amorphous Ga2O3, O vacancy holding one H (charge 0; as H on metal; the missing O was bonded to 3 Ga; nearest metals Ga at 1.5 Å, Ga at 2.0 Å, Ga at 3.0 Å, Ga at 3.2 Å and Ga at 3.3 Å) by HSE06 on r²SCAN geometries (remark: not checked against measurements; a learned potential made the glass; this form is never the stable one in HSE06) → square root of the second central moment of the full EPR spectrum due to In, Ga and H hyperfine interactions 93.4 mT, square root of the second central moment of the full EPR spectrum due to In, Ga and H hyperfine interactions without the nucleus contributing most 43.7 mT, spin-density participation ratio normalised to a cell of about 180 atoms 0.037
Be atom occupying an Ti site in amorphous TiN, averaged over sites by RPBE on r²SCAN geometries (remark: not checked against measurements; a learned potential made the glass; only 1 site gave a value; sites were chosen for an easy hop of the host's atom) → migration energy for exchange with a neighbouring Ti vacancy 0.34 eV, ΔQ relative to Ti self-diffusion (ΔEm − Eb, vacancy mechanism, Eb > 0 for attraction) -0.51 eV
single Zr atom on suspended single-layer 1T-TiS2 with one V_S in the top face by HSE06+rVV10 on r²SCAN+rVV10 geometries (remark: the same calculation in r2SCAN+rVV10 missed its lab check; the atom pulls one of the sheet's from its place) → energy at the top of the pass-through barrier, relative to the atom far from the sheet -5.09 eV, energy difference between the penetration transition state and an adatom on the pristine sheet, positive if the transition state is higher 1.08 eV
indium zinc oxide (amorphous, 5 In per 1 Zn), In atom (bonded to 5 O; 3.22 Å from the defect) at interstitial H (charge -1; as H on metal; nearest metals In at 1.9 Å, In at 2.0 Å, Zn at 2.7 Å, In at 3.2 Å and In at 3.4 Å) by HSE06 on r²SCAN geometries (remark: such values missed their lab check, which had only other elements; a learned potential made the glass; usually not the lowest form at this charge) → ¹¹⁵In quadrupolar coupling constant C_Q -318 MHz
baddeleyite-type HfO2, Mg–F defect pair (Mg_Hf–F_O), charge 0, spin 1/2, on the O site with 3 Hf at a mean 2.08 Å, about C1 symmetry, nucleus: Mg with 1 F at 2.07 Å and 6 O at 2.13 to 2.40 Å, part of the defect, 2.17 Å from the atom with the most spin by r²SCAN on HSE06 geometries (remark: this charge is never the stable one) → ²⁵Mg quadrupolar coupling constant CQ -4.66 MHz, spin density integrated over the atom's Voronoi cell -0.003 electrons
pristine Cu(110) surface, reaction N2H4 → NHNH2* + H* (dissociative adsorption), cell cross-section 1.08 nm² parallel to the surface by RPBE//r²SCAN+rVV10 (remark: r2SCAN+rVV10 missed its lab check on barriers) → activation barrier from the adsorbed state 1.21 eV, transition state energy with respect to the isolated reactants 0.74 eV, reverse barrier 0.61 eV
niobium impurity at the CSL Σ5 (310)[001] symmetric tilt boundary in fcc rhodium, one solute per 0.91 nm² of boundary area by DFT (r2SCAN) (remark: only its sign was checked against measurements) → Rice-Wang ΔW_sep per solute, most favorable free-surface site on either side of the fracture (< 0 embrittling) -0.14 eV, change in work of separation per unit area (solute at its most stable site on either fracture surface) -0.02 J/m^2
GaN(0001), with three F for every four top Ga atoms, after replacing 5.7 N per nm² by 3 F each, 1.05 nm² cell by r²SCAN+rVV10 (remark: a rebuilt layer, which a real surface needn't reach; the polar slab has an unscreened field) → N_broken (back bonds, per cell) 3
Ge-Si bond breaking by H2O, with assistance from H3PO4, in the water-solvated GeH(OH)2-SiH3 cluster model of SiGe, 1 M etchant, +3 explicit H2O, direct reaction, no adduct formed by ωB97M-V/C-PCM//B3LYP-D4 (remark: this method missed its lab check) → G_rel of the reactant complex (RC) at 25 °C, with the infinitely separated reactants set to zero 4.9 kJ mol⁻¹, free energy of activation for the first step (Ge–O bond formation with Ge–Si bond scission and H transfer) measured from the separated reactants at 25 °C 170.1 kJ mol⁻¹, relative Gibbs energy ΔG of the intermediate (bond cleaved, incoming group bound to the central atom, 25 °C, separated reactants as zero) 162.7 kJ mol⁻¹, Gibbs energy ΔG at 25 °C of transition state 2 (2 hydrogen transfers) referenced to infinitely separated reactants 180.3 kJ mol⁻¹, Gibbs free energy of the product complex relative to the separated reactants at 25 °C -16.4 kJ mol⁻¹
reaction TiCl4* → TiCl3* + Cl* on Al-terminated γ-TiAl(110) precovered with 8.8 Cl per nm², 1.37 nm² of surface per periodic cell by r²SCAN+rVV10//rev-vdW-DF2 (remark: the same calculation in rev-vdW-DF2 missed its lab check on clean surfaces' barriers; the surface itself rearranges; the energy of spin polarization is rev-vdW-DF2's; the layer has a lower arrangement that the search missed; the layer rearranges into a higher form than its reference, and a lower one may exist; the search may have missed a lower arrangement of the layer; may include a further rebuilding of the surface; the layer is metastable; only an estimate, as no saddle converged; the slab's lower magnetic state isn't used) → Ea from the adsorbed reactant 2.59 eV
2H-MoTe2, Mo-site Li (Li_Mo) by r²SCAN+rVV10 with HSE06 band edges → trap level Et − Ev (0/-) 0.47 eV, trap depth Ec − Et (0/-) 0.72 eV
homogeneous gas-phase silylation step ZnCl2 + Si2Cl6 → Zn(SiCl3)Cl + SiCl4 by ωB97X-D3(BJ) → Δ‡S at 298 K and 1 bar (singlet PES, referenced to separated reactants) -158.0 J/(mol K), ΔZPE‡ (singlet, relative to separated reactants) 0.9 kJ mol⁻¹
bond-breaking step that turns adsorbed Hf(NH2)F into adsorbed Hf(NH)F plus hydrogen adatom on Hf/N-terminated HfN(100) by rev-vdW-DF2 (remark: this method puts whole depositions too far uphill) → reaction energy for separately adsorbed reactants and products -0.28 eV
OsAl (space group Pm-3m, #221), one Br atom captured by the Al monovacancy, 8 Os and 6 Al around the bromine atom by DFT (r2SCAN) → Bader charge on Br -0.16 e, QTAIM atomic basin volume of Br 13.7 Å^3
reaction Ru(CH3)Cp(CO)2* → Ru(CH2)Cp(CO)2* + H* on Ru(0001) precovered with 6.3 CH3 per nm², 1.59 nm² of surface per periodic cell by optB88-vdW//rev-vdW-DF2 (remark: the same calculation in rev-vdW-DF2 missed its lab check on clean surfaces' barriers; the layer rearranges into a higher form than its reference, and a lower one may exist; the barrier may be too high, as the path starts above the reactants' lowest state; the search may have missed a lower arrangement of the layer) → Ea from the adsorbed reactant 0.67 eV
amorphous indium gallium zinc oxide with an atomic ratio of In:Ga:Zn = 3:2:1, Ga atom (bonded to 4 O at 1.81 to 1.89 Å), no defects, quench #8 by DFT (r2SCAN) (remark: such values missed their lab check; a learned potential made the glass) → C_Q(⁷¹Ga) 14.3 MHz, EFG tensor asymmetry 0.89